crystal  symmetry  theory  remark  enthalpy of formation [eV per atom]
Ca₄BiTe₂Cl  I4/mmm, No. 139  PBEsol  -  -1.55
In₂Al  C2/m, No. 12  HSE06  -  0.13
ThSi2-type BaGe₂  -  PBEsol  -  -0.57
Nb₂Pd₃  Immm, No. 71  r2SCAN+SOC  -  -0.35
Ir₄Bi₃SbP₄  P1, No. 1  PBEsol  -  -0.45
Cu2HgTiS4  I-42m  PBEsol  -  -0.62
Ti4ZrV3Ge4  I-42m  PBEsol  -  -0.57
SrMg₇O₈  P3m1, No. 156  LDA  doubtful: it includes the strain energy of another functional's geometry  -2.92
Li₄TiSnO₆  C2/m, No. 12  PBEsol  -  -2.29
Zn₄SeSPo₂  I4̄, No. 82  PBEsol  -  -0.41
SrSnSe₂  Cm, No. 8  PET-MAD-S 1.6 (machine-learned potential)  -  -1.42
In₃TePS  P3m1, No. 156  HSE06  doubtful: it includes the strain energy of another functional's geometry  -0.28
LaFeSi₃  I4mm, No. 107  r²SCAN  -  -0.47
Sr₂LuBiO₆  Fm3̄m, No. 225  r2SCAN+D3(BJ)  -  -2.66
TlHPbF₆  P1, No. 1  r²SCAN  doubtful: it includes the strain energy of another functional's geometry  -1.99
PdPt2Sb2  R-3m  r²SCAN  -  -0.42
Al₅P₂AsSb₂  R3m, No. 160  PBEsol  -  -0.30
SnZn₃Se₂STe  Cm, No. 8  PBEsol+D3  doubtful: it includes the strain energy of another functional's geometry  -0.44
BeZn3Te4  P-4m2  MS-B86bl  -  -0.42
Cs₂ThPbS₄  P2/m, No. 10  r²SCAN  -  -1.66
Hf3AgGa2  P4/mmm  PET-OMat-S (machine-learned potential)  -  -0.27
RhNi2Ag3  P4/mmm  HSE06  doubtful  0.19
Zr₆GaSi  Pm3̄, No. 200  LDA  -  -0.39
LaY₂In  Pmm2, No. 25  MS-PBEl  doubtful: it includes the strain energy of another functional's geometry  -0.24